1. C1 Nb2 Si1 (Pmmn, No. 59): r2SCAN meta-GGA density 6.582 g/cm³, average nearest-neighbor distance ⟨d_NN⟩ 2.247 angstrom, lattice constant a 3.139 angstrom, b-axis lattice constant 4.801 angstrom, cell parameter along the c axis 7.562 angstrom, average first-shell bond length around the Nb site 2.372 angstrom
2. NaMoSO (R3m): DFT (PBEsol) density of states within about 0.2 eV of the Fermi energy 0.397 states/eV per atom, average electron speed at the Fermi level 4.482 10⁵ m/s, Voigt–Reuss–Hill shear modulus 55.99 GPa, polycrystalline Young's modulus (Hill) 141.9 GPa, single-crystal elastic constant C11 216.2 GPa, single-crystal elastic constant C12 50.20 GPa